Simulation summary

Crystal	Space group	Functional	Calculated isolated monolayer bandgap [eV]
rhombohedral LuOCl	R-3m, No. 166	rev-vdW-DF2	4.56
trigonal Mg(BF4)2	P-3m1, No. 164	vdW-DF-cx	8.08
monoclinic BeBrF	P21/c, No. 14	r²SCAN+rVV10	6.68
P2Se3	C2	optB86b-vdW	1.79
α-ZrNI	-	r²SCAN+D3	1.76
PdSeS	Cc	r²SCAN+rVV10	1.58
ZnBrCl	Pmm2	r²SCAN+rVV10	4.04
rhombohedral sodium niobium chloride NaNbCl6	R3, No. 146	r²SCAN+rVV10	2.73
monoclinic BaGeF4	C2/m, No. 12	r²SCAN+rVV10	5.51
rhombohedral Cd(NH3)I2	R3m, No. 160	optB86b-vdW	1.67
monoclinic PoSe2	C2/m, No. 12	r²SCAN+D4	1.88
orthorhombic HfGeTe4	Cmc21, No. 36	r²SCAN+D4	1.04